Computed values

Compound, Space group, Case, Theory, Remark, Result
ordered In0.75Ga0.25P0.75As0.25, Amm2, -, DFT-PBEsol, -, ΔE_f -0.21 eV atom⁻¹
U2OsC2, I4/mmm, +3.6% biaxial strain in the (001) plane, DFT-PBEsol, -, lowest zone-center optical phonon frequency (negative if imaginary) 82.73 cm-1
ZrNbCN, Pmma, +0.5% biaxial strain in the (001) plane, DFT (r2SCAN), -, R(589 nm) 41.09 %; refractive index n (λ = 589 nm) 2.370; optical extinction coefficient at a wavelength of 589 nm 2.176; refractive index n (λ = 193 nm) 2.310; optical extinction coefficient at a wavelength of 193 nm 2.312
C2H4N4, P21/c, at 1.5 gigapascals, r²SCAN+rVV10, doubtful, harmonic mean of the directional hole effective masses 5.070 mₑ
21H-SiC, -, "(0001) biaxial strain, ε = -2%", SevenNet-0 (machine-learned potential), -, ΔE vs. the undeformed cell 13.37 meV per atom; mean in-plane stress σ_∥ (positive = tensile) -10.61 GPa
titanium cobalt nickel silicide (Ti3Co2NiSi3), Cm, "(001) biaxial strain, ε = +1.5%", DFT (r2SCAN), -, unit-cell parameter a 13.35 Å; b-axis lattice constant 3.869 Å; c-axis length 5.643 Å; mass per unit volume 5.148 g/cm3; mean NN distance 2.374 Å; shortest center-to-vertex distance in the Co coordination polyhedron 2.337 Å
barium magnesium gold arsenide (BaMgAu2As2), P-3m1, -, DFT-PBEsol, -, calculated VBM–CBM gap 0.00 eV
zirconium carbide (Zr4C), Pm-3m, -, LDA (VWN), -, mean density of states in a window of roughly ±0.2 eV centred on E_F 1.207 states/eV per atom